Computed values

monoclinic O$_{2}$Zr, Sr–vacancy defect pair (Sr$_{Zr}$–V$_{O}$), charge 0, on the O site with 3 Zr at 2.05 to 2.16 Å, atom: Sr with 7 O at 2.28 to 3.07 Å, part of the defect
functional: HSE06 ΔSCF on r²SCAN geometries
remark: such values missed their lab check, which had only other elements
Sr 3d core-level binding energy shift relative to substitutional Sr on the Zr site in charge state -2: 1.43 eV

tetragonal O$_{3}$SrTi (#140), La–vacancy defect pair (La$_{Sr}$–V$_{Ti}$), charge -3, atom: Sr with 12 O at 2.52 to 3.05 Å, 3.2 Å from the defect
functional: HSE06 ΔSCF on r²SCAN geometries
remark: such values missed their lab check, which had only other elements
Sr 3d core-level binding energy shift from the defect-free crystal: 0.07 eV